Simulation summary

With r²SCAN, we obtain for Al₃Mg₂Ge in No. 166 a spectral reflectance R(λ) at 450 nm of 80 %, a spectral reflectance R(λ) at 550 nm of 79 %, a spectral reflectance R(λ) at 633 nm of 79 % and a spectral reflectance R(λ) at 650 nm of 79 %.

With r²SCAN, we obtain for CsLiGd2O4 in Cmcm an O 2p orbital occupancy per atom of 5.0 and an occupied O 2p band centre relative to the VBM of -1.32 eV.

Calculations on C₃H₁₀NO₅P in No. 14 with r²SCAN+rVV10 shifted to the HSE06 gap yield a refractive index along the b axis at 589 nm of 1.53, a n(589 nm) nearly ⊥ bc of 1.55 and a refractive index n for 589 nm light polarised at 6° to the c axis of 1.59.

Calculations on Al₂CuIr₂MnTi₂ in No. 115 with r²SCAN yield an interband contribution to ε_2 at 3 eV of 23 and an interband contribution to ε_2 at 5 eV of 12.